Calculated properties

CH₂NH* → CHNH* + H* on the Al-terminated NiAl(100) surface was studied in rev-vdW-DF2, where its C-H distance in the transition state (breaking bond) equals 1.60 Å, its magnitude of the transition state's imaginary frequency (rigid slab) equals 700 cm-1, its net Bader charge on the adsorbate in the transition state equals -1.59 e and its zero-point correction to the forward barrier equals -0.16 eV. the reaction CC(O)CCHO* → CC(O)CCO* + H* on Ir(100) was studied in rev-vdW-DF2, where its C-H distance in the transition state (breaking bond) equals 1.42 Å, its magnitude of the transition state's imaginary frequency (rigid slab) equals 581 cm-1, its net Bader charge on the adsorbate in the transition state equals -0.89 e and its zero-point correction to the forward barrier equals -0.18 eV. the reaction Ni(CH2CHCH2)(Cp)* → Ni(cyclo[CCHCHCHCH])(CH2CHCH2)* + H* on Ni-terminated δ-Ni2Si(100) (axes b < a < c) precovered with 3.8 Cl per nm² (lateral cell area: 1.05 nm²) was studied in rev-vdW-DF2 (remark: the layer rearranges into a higher form than its reference, and a lower one may exist), where its C-H distance in the transition state (breaking bond) equals 1.88 Å, its magnitude of the transition state's imaginary frequency (rigid slab) equals 444 cm-1, its net Bader charge on the adsorbate in the transition state equals -0.44 e and its zero-point correction to the forward barrier equals -0.15 eV. the reaction CH2CCH2* → CH2CCH* + H* on Co(0001) was studied in rev-vdW-DF2 (remark: the saddle is mainly another motion than the bond's breaking), where its C-H distance in the transition state (breaking bond) equals 1.21 Å, its magnitude of the transition state's imaginary frequency (rigid slab) equals 115 cm-1, its net Bader charge on the adsorbate in the transition state equals -0.67 e and its zero-point correction to the forward barrier equals -0.07 eV. CH₃OH* → CH₂OH* + H* on Mo(321) precovered with 6.3 I/nm² (lateral cell area: 1.11 nm²) was studied in rev-vdW-DF2 (remark: the layer rearranges into a higher form than its reference, and a lower one may exist), where its C-H distance in the transition state (breaking bond) equals 1.56 Å, its magnitude of the transition state's imaginary frequency (rigid slab) equals 634 cm-1, its net Bader charge on the adsorbate in the transition state equals -0.31 e and its zero-point correction to the forward barrier equals -0.17 eV. Within rev-vdW-DF2, cyclo[C(CH₃)CH₂CH₂CH₂CH₂](ads) → cyclo[C(CH₃)CH₂CH₂CH₂CH](ads) + H(ads) on Al-terminated ZrAl₃(110) (D0_23 structure) is found to have a C-H distance in the transition state (breaking bond) of 1.61 Å, a magnitude of the transition state's imaginary frequency (rigid slab) of 808 cm-1, a net Bader charge on the adsorbate in the transition state of -0.85 e and a zero-point correction to the forward barrier of -0.17 eV. Within rev-vdW-DF2, the elementary reaction Ti(CH₃)Cl₃* → Ti(CH₂)Cl₃* + H* on the Si-terminated (111) surface of C54-phase TiSi₂ at a preadsorbed I coverage of 5.9 nm⁻² (lateral cell area: 1.36 nm²) (remark: the layer has a lower arrangement that the search missed; the surface itself rearranges) is found to have a C-H distance in the transition state (breaking bond) of 1.66 Å, a magnitude of the transition state's imaginary frequency (rigid slab) of 786 cm-1, a net Bader charge on the adsorbate in the transition state of -0.90 e and a zero-point correction to the forward barrier of -0.15 eV. Within rev-vdW-DF2, the reaction Ni(iPr-dad)2* → Ni(CH3CH(CH3)NCHCHNC(CH3)CH3)(iPr-dad)* + H* on Ni/Si-terminated NiSi(010) (axes b < a < c) (iPr-dad: 1,4-diisopropyl-1,4-diazabutadiene) is found to have a C-H distance in the transition state (breaking bond) of 1.89 Å, a magnitude of the transition state's imaginary frequency (rigid slab) of 181 cm-1, a net Bader charge on the adsorbate in the transition state of -1.52 e and a zero-point correction to the forward barrier of -0.18 eV. the reaction Ru(dmpd)2* → Ru(CH3C(CH)CHC(CH2)CH3)(dmpd)* + H* on Ru(10-15) precovered with 11.8 H per nm² (1.69 nm² cell, dmpd: 2,4-dimethylpentadienyl) was studied in rev-vdW-DF2, where its C-H distance in the transition state (breaking bond) equals 1.40 Å, its magnitude of the transition state's imaginary frequency (rigid slab) equals 360 cm-1, its net Bader charge on the adsorbate in the transition state equals -0.53 e and its zero-point correction to the forward barrier equals -0.07 eV. Within rev-vdW-DF2, the elementary step CH₂CCH(CH₂)O* + * → CH₂CH(O)CCH* + H* on Rh(100) is found to have a C-H distance in the transition state (breaking bond) of 1.54 Å, a magnitude of the transition state's imaginary frequency (rigid slab) of 780 cm-1, a net Bader charge on the adsorbate in the transition state of -0.82 e and a zero-point correction to the forward barrier of -0.13 eV. Within rev-vdW-DF2, cyclo[CCCH₂CHCCHCH₂CH]* + O* → cyclo[CCCHCH₂CHCCHCH]* + OH* on Pt(111) is found to have a C-H distance in the transition state (breaking bond) of 1.41 Å, a H-O distance in the transition state (forming bond) of 1.23 Å, a magnitude of the transition state's imaginary frequency (rigid slab) of 1497 cm-1, a net Bader charge on the adsorbate in the transition state of -0.66 e and a zero-point correction to the forward barrier of -0.17 eV. CH₂CHNCH₂* → CH₂NCHCH* + H* on the Al-terminated Ni₂Al₃(10-11) surface was studied in rev-vdW-DF2, where its C-H distance in the transition state (breaking bond) equals 1.67 Å, its magnitude of the transition state's imaginary frequency (rigid slab) equals 1107 cm-1, its net Bader charge on the adsorbate in the transition state equals -2.25 e and its zero-point correction to the forward barrier equals -0.20 eV. Within rev-vdW-DF2, the reaction iPr-dad* + O* → CH3CH(CH3)NCHCHNC(CH3)CH3* + OH* on Ni(111) (iPr-dad: 1,4-diisopropyl-1,4-diazabutadiene) is found to have a C-H distance in the transition state (breaking bond) of 1.38 Å, a H-O distance in the transition state (forming bond) of 1.22 Å, a magnitude of the transition state's imaginary frequency (rigid slab) of 1418 cm-1, a net Bader charge on the adsorbate in the transition state of -1.21 e and a zero-point correction to the forward barrier of -0.18 eV. Within rev-vdW-DF2, the reaction cyclo[CH2CH2CH2CH2CH2]* → cyclo[CH2CH2CH2CH2CH]* + H* on Al/Cu-terminated η2-CuAl(001) (axes b < c < a) is found to have a C-H distance in the transition state (breaking bond) of 1.59 Å, a magnitude of the transition state's imaginary frequency (rigid slab) of 1086 cm-1, a net Bader charge on the adsorbate in the transition state of -0.60 e and a zero-point correction to the forward barrier of -0.17 eV. Within rev-vdW-DF2, the reaction Sc(Me-amd)Cp2* → Sc(CH3NC(CH3)NCH2)Cp2* + H* on Al/Sc-terminated Al3Sc(111) precovered with 2.0 Me-amd per nm² (2.03 nm² cell, Me-amd: N,N'-dimethylacetamidinate) is found to have a C-H distance in the transition state (breaking bond) of 1.98 Å, a magnitude of the transition state's imaginary frequency (rigid slab) of 204 cm-1, a net Bader charge on the adsorbate in the transition state of -0.63 e and a zero-point correction to the forward barrier of -0.21 eV. Within rev-vdW-DF2, the reaction Ni(CH2CHCH2)(Cp)* → Ni(CH2CHCH)(Cp)* + H* on Si-terminated NiSi2(111) precovered with 5.2 CH2CHCH2 per nm² (lateral cell area: 1.15 nm²) (remark: the layer has a lower arrangement that the search missed; the surface itself rearranges; counts from the reactant's rearranged layer; the top may be too high, as its layer is in a higher form than the reactant's; the search may have missed a lower arrangement of the layer) is found to have a C-H distance in the transition state (breaking bond) of 1.67 Å, a magnitude of the transition state's imaginary frequency (rigid slab) of 837 cm-1, a net Bader charge on the adsorbate in the transition state of -0.75 e and a zero-point correction to the forward barrier of -0.20 eV.